DFT results

Compound & Space group & Case & Functional & Remark & Result \\
\hline
gaseous SnCl2(NHMe2) & - & name: dichloro(dimethylamine)tin & ωB97X-D3(BJ) & - & energy of zero-point vibrations 2.673 eV \\
amorphous In-Ga-Zn-O (In:Ga:Zn = 1:4:1) & - & In atom (neighbours O at 2.13, 2.29, 2.31 and 2.32 Å; nearest metal Ga at 3.14 Å; 1.23 Å from the defect) with the most spin in its sphere at an O vacancy (charge +1; the missing O was bonded to 1 In and 2 Ga; nearest metals In at 1.2 Å, Ga at 2.6 Å, Ga at 3.1 Å, Ga at 3.3 Å and Zn at 3.4 Å) & LAK on r²SCAN geometries & a learned potential made the glass; this form is never the stable one in HSE06 & atomic s spin population ρs in the PAW sphere 0.272 electrons; p-orbital spin population in the atom's PAW sphere 0.084 electrons; d contribution to the atomic spin moment inside the PAW sphere -0.009 electrons \\
2H-MoS2 & P6_3/mmc, No. 194 & Al_i defect & DD-RSH-CAM & a further charge may be stable; a charge may not be stable; a lower state may be missing; this method missed its lab check & max. stable charge state q 3 e \\
In–P bond cleavage in InCl2(H2O)-PH2 (a cluster model of InP) by H3PO4 in aqueous solution & - & pathway with the entering group first bound to the metal, at 1 M etchant with 3 more explicit waters & ωB97M-V/SMD//B3LYP-D4 & this method missed its lab check; includes the metal's uptake of water; the metal may hold too few waters & E_elec(PC) rel. to isolated reactants -71.6 kJ mol⁻¹ \\
wurtzite AlN with B on 8.33% of the cation sites and Gd on 8.33% of the cation sites & - & stress-free, one quasi-random Al40B4Gd4N48 cell & r²SCAN+rVV10 & - & cell volume divided by the number of cation sites 21.19 Å³; axial ratio 1.579; ⟨u⟩ 0.3825 \\
H2O2 + Ge(OH)3(NH2) reaction yielding NH3 + Ge(OH)3(OOH) in water & - & purely implicit solvation in pure water, undissociated molecules at 1 M & ωB97M-V/SMD//B3LYP-D4 & checked against only a few measurements & reaction Gibbs energy ΔrG at 25 °C -1.0 kJ mol⁻¹; electronic energy difference ΔEel (products minus reactants) -1.5 kJ mol⁻¹ \\
hydroxylated anatase TiO2(001) surface (4.7 terminal OH/nm²) & - & O atom (in C4H13N2OTi; bonded to H and Ti; accepting an H bond from O) of the adsorbed product of the step O-Ti(NMe2)3* + H2O → O-Ti(NMe2)2(OH)* + HNMe2 (earlier: Ti(NMe2)4 binds at O-H and loses NMe2 as HNMe2), areal coverage of 0.78 per square nanometer & r²SCAN on r²SCAN+rVV10 geometries & the real surface's full reconstruction is left out; the product may have lower forms & Bader atomic charge q(O) in the electronic ground state -1.22 e; q_Bader(O) with the core hole (hole charge included) -0.82 e; change in adsorbate Bader electron population from the ground state to the core-hole state (overestimates electron transfer) 0.18 \\
gas-phase reaction SbMe2F → SbMe2 + F & - & - & a collision-limit estimate on PBE0-D3(BJ) & not checked against measurements & upper bound on log10(k∞/s⁻¹) at 200 °C -32.3; upper bound on log10(k∞/s⁻¹) at 300 °C -23.8; upper bound on log10(k∞/s⁻¹) at 400 °C -17.8 \\
gas-phase reaction W(NtBu)2(OH)2 → W(NtBu)2(OH) + OH & - & - & a collision-limit estimate on PBE0-D3(BJ) & not checked against measurements & upper bound on log10(k∞/s⁻¹) at 200 °C -31.8; upper bound on log10(k∞/s⁻¹) at 300 °C -22.9; upper bound on log10(k∞/s⁻¹) at 400 °C -16.7 \\
P42/mnm phase of SnO2 containing 1.1×10²¹ tungsten atoms per cm³ in place of 4.17% of its tin atoms & - & periodic dopants in the neutral charge state, lattice vectors of the r2SCAN-relaxed undoped host, spin-orbit effects omitted & LAK on r²SCAN geometries & not checked against measurements; dopant states pin the Fermi level, so the carrier count is an estimate & calculated mean energy of the majority-spin in-gap impurity band above the valence band maximum 1.67 eV; calculated lower edge of the spin-up (majority) impurity band in the bandgap relative to EV 1.67 eV; calculated energy above Ev of the top of the majority-spin impurity band in the band gap 1.68 eV; occupancy of the majority-spin in-gap impurity band 100 %; W site-projected character of the majority-spin impurity band (IB) within the bandgap 72 %; projection of the spin-up (majority) in-gap impurity band onto the atoms adjacent to W 9 % \\
YAG (Y3Al5O12) & Ia-3d & interstitial P & r²SCAN with HSE06 band edges & a lower state may be missing; an unsure finite-size correction; the host's gap may be too narrow & E(+5/+3) - E_VBM 2.12 eV; E_CBM - E(+5/+3) 4.14 eV; E(+3/+1) - E_VBM 3.95 eV; E_CBM - E(+3/+1) 2.30 eV \\
zincblende GaAs & F-43m, No. 216 & Rh_Ga defect & r²SCAN with HSE06 band edges & unreliable, as a larger cell changes the relaxation energy greatly & mean phonon energy ħω for hole capture at q = -1 21 meV \\
Ta(N(CH3)2)5 adsorbate on the Si-terminated TaSi2(10-12) slab & - & - & rev-vdW-DF2 & this method missed its lab check & surface binding energy of the adsorbate, Eb (negative if bound) -0.98 eV; energy of formation from Ta(s), CH4(g), NH3(g) and H2(g) 7.53 eV \\
Mo(NtBu)2(NMe2)2 adsorbed on α-cristobalite SiO2(101) with 2.4 OSiMe3 and 2.4 OH per nm² & - & associative (non-dissociative) adsorption at 0.61 nm⁻² & r²SCAN+rVV10 & not checked against measurements; one of several forms of this termination & adsorption energy, negative when adsorption is favourable -0.83 eV \\
reaction MoO2(acac)2(g) + Zn(C2H5)2(g) → Mo(s) + Zn(g) + CHCCCH(g) + 2 C2H4(g) + 6 CO(g) + 7 H2(g) & - & acac: acetylacetonate & RPBE//rev-vdW-DF2 & this method missed its lab check, putting depositions too far uphill & ΔE_rxn (electronic) 14.87 eV; reaction free energy at 200 °C with each gas at 1 bar 2.81 eV; reaction free energy at 300 °C with each gas at 1 bar 0.71 eV; reaction free energy at 400 °C with each gas at 1 bar -1.39 eV \\
amorphous form of InGaZnO4 & - & In atom (bonded to 6 O at 2.13 to 2.27 Å), quenched structure 5, no defects & r2SCAN meta-GGA & such values missed their lab check, which had only other elements; a learned potential made the glass; the sign means little, as η is near 1 & ¹¹⁵In quadrupolar coupling constant C_Q 99 MHz; electric field gradient asymmetry parameter 0.91 \\